{"compound": "CuCo(PO4)2", "space_group": "P21/m", "method": "r2SCAN+U", "bulk modulus K [GPa]": 53}
{"compound": "CaHI₂", "space_group": "C2/m, monoclinic", "method": "r2SCAN+rVV10", "H 1s orbital occupancy per atom": 1.0, "centroid of the occupied H 1s PDOS (E_VBM = 0) [eV]": -4.40, "I 5p orbital occupancy per atom": 5.7, "centroid of the occupied I 5p PDOS (E_VBM = 0) [eV]": -0.99}
{"compound": "Sr₂PtAl₇ intermetallic", "space_group": "P-4m2, tetragonal", "method": "DFT-r2SCAN", "EFG tensor eigenvalue Vzz for Sr [×10²¹ V/m²]": -1.20, "EFG asymmetry parameter η at the Sr site": 0.51, "absolute value of eQV_zz/h at the strontium nucleus [MHz]": 8.83, "highest NQR transition frequency for Sr [MHz]": 1.44}
{"compound": "ordered Hf₀.₅Ti₀.₅O₂", "space_group": "P-1, triclinic", "method": "GW (G0W0 from r2SCAN)", "calculated energy gap [eV]": 5.20, "expt.": "Hf0.5Ti0.5O2 (orthorhombic, Pbcn): optical gap 3.42 eV (nanostructure, nanocrystalline sputtered film, allowed indirect transition, optical transmission)"}
{"compound": "CaFe2Si3", "space_group": "Cmcm", "method": "DFT-r2SCAN", "net spin moment [μB per atom]": 0.00}
{"compound": "Pt4AlSi3", "space_group": "Pm", "method": "DFT-r2SCAN", "elastic stiffness constant C46 [GPa]": 5.3}
{"compound": "SrIr₆SiAs₃", "space_group": "P-6m2, hexagonal", "method": "DFT-r2SCAN", "cell volume per atom [A^3/atom]": 15.8}
{"compound": "Bi₅Os₂O₁₂ (bismuth osmium oxide)", "space_group": "C2/m, monoclinic", "method": "DFT-r2SCAN", "mean Bader atomic volume of bismuth [Å3]": 18.6, "mean Bader atomic volume of osmium [Å3]": 11.1, "mean Bader atomic volume of oxygen [Å3]": 13.6}
{"compound": "NiSbBO5", "space_group": "C2/c", "method": "r2SCAN+U", "effective mass of electrons at an angle of 3° to the crystallographic a axis [m0]": 7.6}
{"compound": "Sr₃Zn₃Al₈ intermetallic", "space_group": "Immm, orthorhombic", "method": "DFT-r2SCAN", "elastic stiffness constant C11 [GPa]": 107, "elastic stiffness constant C12 [GPa]": 42.7, "elastic stiffness constant C13 [GPa]": 27.9, "elastic stiffness constant C22 [GPa]": 77.3, "elastic stiffness constant C23 [GPa]": 40.0, "elastic stiffness constant C33 [GPa]": 89.8}
{"compound": "SrNiZn₃ intermetallic", "space_group": "Pm-3m, cubic", "method": "DFT-r2SCAN", "⟨q_Bader⟩(Sr) [e]": 1.36, "⟨q_Bader⟩(Ni) [e]": -0.73, "⟨q_Bader⟩(Zn) [e]": -0.21}
{"compound": "FeSi (iron silicide)", "space_group": "Pm-3m, cubic", "method": "DFT-r2SCAN", "D(EF) [per eV per atom]": 0.13}